Computed values

Within DFT-r2SCAN, Cr<sub>3</sub>Si<sub>4</sub> (I4/mmm) is found to have a mean Bader basin volume (Cr) of 10.4 Å³ and a mean Bader basin volume (Si) of 12.5 Å³.